Calculated properties

[r2SCAN on HSE06 geometries] α-Al2O3 in R-3c, C on O's site next to F on O's site, charge +1, spin 1, about C1 symmetry, nucleus: O with 4 Al at 1.86 to 2.09 Å, 2.56 Å from the atom with the most spin (remark: the ground state is unsure; in a test radical the isotropic part was over 25% off the all-electron value): isotropic ¹⁷O hyperfine coupling a = -20.2 MHz, axial ¹⁷O hyperfine coupling b (A∥ = a + 2b) = -6.12 MHz
[r2SCAN on HSE06 geometries] monoclinic HfO2, La_Hf–Ta_Hf pair, charge +1, spin 1/2, about C1 symmetry, nucleus: Ta with 7 O at 1.89 to 2.23 Å, part of the defect, 3.91 Å from the atom with the most spin: net spin on the atom (in its Voronoi cell) = 0.000 electrons
[r2SCAN] monoclinic ZrO2, Ir_Zr, spin magnetic moments of 0 and 1 μB in charge states -1 and -2, respectively (remark: a lower electronic state was found; one charge is never the lowest (negative U); one vibration describes it poorly; from an extrapolated curve; such values missed their lab check): Huang Rhys factor (charge -2, from the geometry of charge -1) = 88
[r2SCAN] TiN(111)/orthorhombic Hf0.5Zr0.5O2/TiN(111) stack, O atom (bonded to 2 Hf at 2.13 to 2.22 Å and 2 Zr at 2.15 to 2.24 Å; 2.2 Å from the defect's centre; 3.9 Å into the orthorhombic Hf0.5Zr0.5O2 from the electrode's outer plane that the polarization points towards) at an O vacancy (4.4 Å into the orthorhombic Hf0.5Zr0.5O2 from the electrode's outer plane that the polarization points towards) in a stack (remark: one small model of the interface; the stack's own moments are left out): Bader charge of O (ground state) = -1.42 e
[PBEsol ΔSCF on r2SCAN+rVV10 geometries] α-cristobalite SiO2 (101) with a trimethylsiloxy grafting density of 2.4 nm⁻² and a surface OH density of 2.4 nm⁻², C atom (in C5H10O2; bonded to 3 H and C; one of 3 alike) of reacted tBuCOOH (turned into C6H13O2 (with CH3 from the slab, on Si)), coverage = 0.61/nm2 (remark: not checked against measurements; one of several forms of this termination; other products may be lower): core-level C 1s binding-energy shift (relative to C bonded to 3 H and C in gaseous tBuCOOH, a mean over 3 such atoms) = -0.79 eV
[r2SCAN on HSE06 geometries] GaN, Li_Ga–P_N pair, charge +1, spin 1/2, about C1 symmetry, nucleus: Ga with 4 N at 1.92 to 2.00 Å, 3.03 Å from the atom with the most spin (remark: this charge is never the stable one; the isotropic part lacks core polarization; in a test radical the isotropic part was over 25% off the all-electron value): isotropic ⁶⁹Ga hyperfine coupling a = 11.1 MHz, axial ⁶⁹Ga hyperfine coupling b (A∥ = a + 2b) = 1.15 MHz
[r2SCAN+rVV10//rev-vdW-DF2] bond-breaking step that turns adsorbed SiI2N(CH3)2 into adsorbed SiIN(CH3)2 plus iodine adatom on Si/Ti-terminated Ti5Si3(0001) (remark: not checked against measurements; run without spin, with rev-vdW-DF2's change with spin added; the program warned about an electronic state): reaction energy (each species adsorbed separately) = -1.36 eV
[r2SCAN ΔSCF on r2SCAN+rVV10 geometries] TiN(111) slab capped by a complete layer of NH in place of the next N plane, C atom (in C5H5Mg; bonded to H, 2 C and Mg; one of 5 alike) of the adsorbed product of the step N-H* + MgCp2 → N-Mg(C5H5)* + CpH, coverage = 1.08/nm2 (remark: its lab check passed, but had no case like this; an idealized termination; the product may have lower forms; the hole is probably overscreened in this small cell): core-level C 1s binding energy (from the Fermi level, calibrated to one measured line) = 285.13 eV
[HISS] O vacancy plus H close to the interface between orthorhombic-phase Hf0.5Zr0.5O2(100) and amorphous SiO2, in o-Hf0.5Zr0.5O2, 1.8 Å away from interface 1 (remark: one site in one model; the defect moves or rebonds away from this site; the passivant doesn't stay bonded at the defect; a nearby site is lower; a lower state of another sort isn't counted; includes a wider rearrangement of the stack; its depth differs with its charge; not checked against measurements): passivation reaction energy (negative if exothermic) exchanging atoms with H2 molecules (Fermi level at mid-gap of orthorhombic Hf0.5Zr0.5O2) = 0.24 eV
[r2SCAN+rVV10] unpassivated GaP(110) surface, etch step ClF3(g) → Cl (on 1 P) + F (on 1 Ga and 1 P) + 2 F (each on 1 Ga), with the surface's Ga-P parted (ClF3 breaking its Cl-F bond), A = 1.25 nm² per surface cell: zero-point correction to the reaction energy (from the separated reactants to the product) = 0.00 eV
[transition-state theory on r2SCAN+rVV10] Si(100)-2×1 with the dangling bond of every dimer atom saturated by one I, etch step (*Si)2(*SiI)SiI + HF(g) → (*Si)2(*SiI)SiF + HI(g) (HF replacing I), 1.18 nm² slab model (remark: this method missed its lab check on barriers; includes the strain of a crowded layer): log10 of the rate of crossing the barrier in s⁻¹ (from the gas at 1 Torr, per free site, 25 °C) = -11.7, log10 of the rate of crossing the barrier in s⁻¹ (from the gas at 1 Torr, per free site, 250 °C) = -5.5, log10 of the rate of crossing the barrier in s⁻¹ (from the gas at 1 Torr, per free site, 600 °C) = -2.0, log10 of the rate constant of crossing the barrier in s⁻¹ (from the adsorbed state, 25 °C) = -6.6, log10 of the rate constant of crossing the barrier in s⁻¹ (from the adsorbed state, 250 °C) = 1.0
[rev-vdW-DF2] Mo(PF3)2 on the Mo/Si-terminated (110) surface of tetragonal MoSi2 (remark: a ligand is bound by another atom than usual): net Bader charge on the adsorbate = -0.35 e, work function change on adsorption (one adsorbate per 1.25 nm²) = 0.53 eV, highest harmonic wavenumber of the adsorbate = 803 cm-1
[PBE0-D3(BJ) on r2SCAN+rVV10 geometries] amorphous InGaZnO4, reaction In-O + HCl → In-Cl + H-O of one molecule with one In-O bond, at one 2.12 Å bond picked for a low transition state, with the attacked In bonded to 6 O, and the leaving O to 1 Zn and 2 In at angles of 116° and 138° to the bond (remark: the same calculation in r2SCAN+rVV10 missed its lab check on reaction energies; a learned potential made the glass; other bonds change too; the search is unsure in glasses with a metal; the molecule falls apart with no barrier): reaction energy (from the free gas and the empty glass, negative if favourable) = -0.49 eV
[r2SCAN] amorphous phase of In-Ga-Zn-O with 2:3:1 cation stoichiometry, Ga atom (bonded to 4 O; 2.99 Å from the defect) at an O vacancy holding one H (charge -1; as H on metal; the missing O was bonded to 3 In; nearest metals In at 1.8 Å, In at 2.3 Å, In at 2.5 Å, Zn at 2.9 Å and Ga at 3.0 Å) (remark: not checked against measurements; a learned potential made the glass; metals trap two of the electrons, and in HSE06 such forms are almost never as stable as charge +1; without the cell's charged background, about 0.2 eV higher per unit of positive charge; with the core hole its sign may differ): initial-state Ga 1s binding-energy shift (relative to its element's mean in the defect-free film) = -0.58 eV, initial-state Ga 1s binding-energy shift (relative to the same atom without the defect) = 0.09 eV
[r2SCAN+rVV10] otherwise clean AlN(10-10), reaction SiH3* → SiH2* + H* (decomposition of an adsorbed fragment; the group's H moves to a surface Al atom that is three or more bonds from its site, and its Si atom bonds to a surface N atom that is two bonds from its site) at two bonded surface atoms (Al-H and N-SiH3), lateral cell size 1.23 nm² (remark: this method missed its lab check on barriers): activation barrier = 1.32 eV, reverse barrier = 0.32 eV
[collision-limit rate theory on PBE0-D3(BJ)//ωB97X-D3(BJ)] the gas-phase ligand exchange MnCp2 + AlCl3 → MnCpCl + AlCpCl2 (remark: not checked against measurements; no saddle was found, and the real rate may be far lower; a ground state's spin is unsure; one step's saddle wasn't found in DFT; the pair may be trapped as a complex): log10 of an upper bound on the rate constant in cm³ molecule⁻¹ s⁻¹ (100 °C, high-pressure limit) = -9.6, log10 of an upper bound on the rate constant in cm³ molecule⁻¹ s⁻¹ (200 °C, high-pressure limit) = -9.6, log10 of an upper bound on the rate constant in cm³ molecule⁻¹ s⁻¹ (300 °C, high-pressure limit) = -9.5, log10 of an upper bound on the rate constant in cm³ molecule⁻¹ s⁻¹ (400 °C, high-pressure limit) = -9.5
[HSE06 on r2SCAN geometries] P-4m2 phase of GaAlAs2 with carbon substituted for 3.12% of its arsenic atoms (6.8×10²⁰ dopants per cm³), neutral dopants arranged periodically in an ordered alloy, fixed undoped r2SCAN cell, without spin-orbit interaction (remark: not checked against measurements): shift of the valence band edge on doping (aligned at the host's cores) = 0.072 eV, spectral weight kept by the valence band edge = 98 %, share of the valence band edge on C = 1.7 %, shift of the conduction band edge on doping (aligned at the host's cores) = 0.015 eV, spectral weight kept by the conduction band edge = 98 %, share of the conduction band edge on C = 1.1 %
[r2SCAN+rVV10//rev-vdW-DF2] the reaction Al(CH3)Cl* → AlCl* + CH3* on Al-terminated Ni2Al3(10-11) (remark: the same calculation in rev-vdW-DF2 missed its lab check; the barrier may be too low, as DFT didn't follow the whole path): activation barrier from the adsorbed reactant = 0.35 eV
[RPBE//rev-vdW-DF2] bond cleavage in NH3* yielding NH2* and H* on the (111) facet of Rh after preadsorption of 1.9 C5H4Et per nm², lateral cell area: 1.57 nm²: activation barrier from the adsorbed reactant = 1.23 eV, reverse activation barrier from the separately adsorbed products = 1.13 eV, energy of the transition state relative to the gas-phase reactant = 1.19 eV
[LAK with a full core hole on r2SCAN geometries] amorphous In-Ga oxide (In:Ga = 1:5), O atom (neighbours Ga at 1.84 Å (which has 5 O), Ga at 1.98 Å (5 O), In at 2.07 Å (6 O)), defect-free, quenched sample 1, 1 eV broadening, energy scale calibrated to ZnO's measured peak (remark: such values missed their lab check; a learned potential made the glass): onset of the O K-edge absorption (where the cross-section reaches 0.25 Mb) = 532.06 eV, centroid of the O K-edge absorption (over 528 to 548 eV) = 538.82 eV, peak energy of the O K-edge absorption (1st of 3 peaks) = 533.8 eV, peak energy of the O K-edge absorption (2nd of 3 peaks) = 535.8 eV, peak energy of the O K-edge absorption (3rd of 3 peaks) = 540.4 eV
[r2SCAN ΔSCF on r2SCAN+rVV10 geometries] clean hexagonal 4H-SiC(11-20), C atom (in C2H5Zn; bonded to 3 H and C) of reacted ZnEt2 (split into C2H5Zn (on C and Si) and C2H5 (on Si)), coverage = 0.93/nm2 (remark: its lab check passed, but had no case like this; other products may be lower): core-level C 1s binding energy (from the vacuum level of the adsorbate-free surface, calibrated to one measured line) = 290.23 eV, core-level C 1s binding-energy shift (relative to the substrate's own line) = 2.43 eV, initial-state part of the C 1s shift (relative to the substrate's own line) = 0.81 eV, final-state (screening) part of the C 1s shift (relative to the substrate's own line) = 1.62 eV
[r2SCAN with a full core hole] amorphous Ga2O3, random O atom, non-defective (remark: such values missed their lab check; a learned potential made the glass): onset of the O K-edge absorption (where the cross-section reaches 0.25 Mb, with 1 eV broadening, calibrated to ZnO's measured peak, mean over 64 sites) = 532.81 eV, onset of the O K-edge absorption (where the cross-section reaches 0.25 Mb, with 1 eV broadening, calibrated to ZnO's measured peak, lowest of 64 sites) = 531.68 eV, onset of the O K-edge absorption (where the cross-section reaches 0.25 Mb, with 1 eV broadening, calibrated to ZnO's measured peak, highest of 64 sites) = 533.82 eV, scatter (1σ) of the onset of the O K-edge absorption (over 64 sites) = 0.42 eV, onset of the O K-edge absorption (where the cross-section reaches 0.25 Mb, with 1 eV broadening, calibrated to ZnO's measured peak, mean over the 3 sites where it's bonded to 2 Ga) = 531.86 eV, onset of the O K-edge absorption (where the cross-section reaches 0.25 Mb, with 1 eV broadening, calibrated to ZnO's measured peak, mean over the 56 sites where it's bonded to 3 Ga) = 532.86 eV
[r2SCAN+rVV10] Ni_Pt paired with an adjacent V_Se in unsupported monolayer 1T-PtSe2 (remark: depends on the cell's size; not checked against measurements): binding energy (positive if they attract) (between neutral defects) = 0.28 eV
[G0W0@ωB97X-D3(BJ)//ωB97X-D3(BJ)] gaseous SbH2(NHtBu), name: (tert-butylamido)dihydridoantimony: binding energy of occupied level 1 (counted from the highest, with levels of like energy grouped) = 8.8 eV
[r2SCAN+rVV10//rev-vdW-DF2] reaction Al(CH3CH(CH2)CH3)3Cl* + Co(tmeda)Cl* → Co(CH3CH(CH2)CH3)(tmeda)Cl* + Al(CH3CH(CH2)CH3)2Cl* on Al/Co-terminated CoAl(110), tmeda: tetramethylethylenediamine (remark: this method puts whole depositions too far uphill; the energy of spin polarization is rev-vdW-DF2's; a bond is so stretched that an adsorbate may be little more than its pieces; the slab's lower magnetic state isn't used): reaction energy (each species adsorbed separately) = -0.34 eV
[HSE06 ΔSCF on r2SCAN geometries] amorphous In2O3, O atom (of a hydroxyl; neighbours In at 2.16 Å (which has 6 O), In at 2.28 Å (5 O), In at 2.40 Å (6 O); H at 1.028 Å; 1.03 Å from the defect) at interstitial H (charge -1; as a hydroxyl; nearest metals In at 2.3 Å, In at 2.7 Å, In at 2.7 Å, In at 2.8 Å and In at 3.1 Å) (remark: a learned potential made the glass; it may ionize in a larger cell; metals trap two of the electrons, and in HSE06 such forms are almost never as stable as charge +1; includes a lasting rearrangement of the glass; without the cell's charged background, about 0.2 eV higher per unit of positive charge): core-level O 1s binding-energy shift (relative to its element's mean in the defect-free film) = 0.44 eV
[HSE06 on r2SCAN geometries] amorphous In-Ga-Zn oxide (In:Ga:Zn = 5:1:3), In atom (bonded to 5 O; to 6 O without the defect; 2.68 Å from the defect) at an O vacancy with one H 2.5 Å away (charge -1; as H on metal; the missing O was bonded to 3 In and 1 Zn; the metals nearest to the vacant site are In at 1.6 Å, In at 1.8 Å, Zn at 2.7 Å, In at 2.7 Å and In at 3.3 Å) (remark: such values missed their lab check, which had only other elements; a learned potential made the glass; metals trap two of the electrons, and in HSE06 such forms are almost never as stable as charge +1): quadrupole coupling C_Q of ¹¹⁵In = -251 MHz
[HSE06 on r2SCAN geometries] amorphous phase of In-Ga-Zn-O with 10:1:1 cation stoichiometry, In atom (bonded to 6 O at 2.07 to 2.26 Å), quenched, defect-free, sample ID 6 (remark: such values missed their lab check, which had only other elements; a learned potential made the glass): quadrupole coupling C_Q of ¹¹⁵In = -94 MHz
[r2SCAN on r2SCAN+rVV10 geometries] amorphous As2Se3, reaction As-As + H2 → As-H + H-As of one molecule with one As-As bond, at one 2.54 Å bond picked as typical, with the attacked As bonded to 2 Se and 1 As, and the leaving As to 2 Se and 1 As at angles of 86° and 96° to the bond (remark: barely checked against measurements; a learned potential made the glass; probably about 0.2 eV too low, to judge by coupled cluster on molecules): transition-state energy (relative to the free gas and the empty glass) = 1.89 eV, activation barrier (from the molecule's lowest state beside the bond) = 1.65 eV
[ωB97M-V//ωB97X-D3(BJ)] gas-phase ligand-exchange reaction Al(CH3)2Cl + SnCl4 → Al(CH3)Cl2 + Sn(CH3)Cl3: Eckart tunneling factor at the highest transition state (100 °C) = 1, Eckart tunneling factor at the highest transition state (200 °C) = 1, Eckart tunneling factor at the highest transition state (300 °C) = 1, Eckart tunneling factor at the highest transition state (400 °C) = 1
[rev-vdW-DF2] clean tantalum (110) surface, ordered monolayer of the alkyne C20H38 (R-C≡CH → RCC* + ½ H2, R = octadecyl), coverage 4.35 molecules nm⁻², 1 per surface cell: number of gauche bonds in the tails = 0 per cell, mean number of bonds to the surface = 6 per molecule, mean bond length from the molecule's C to the surface's Ta = 2.24 Å
[r2SCAN] an O vacancy near the interface of amorphous HfO2 on amorphous SiO2 (model 2), 1.2 Å into the amorphous SiO2 from interface 1, total charge 0, reaction: Si-Si + H2 → Si-H + H-Si (remark: one path at one site in one model; an end point may not be fully relaxed; may include a change elsewhere in the stack; not checked against measurements): energy of the initial state relative to the neutral site alone and H2 in the gas = -0.05 eV, energy of the transition state relative to the neutral site alone and H2 in the gas = 2.38 eV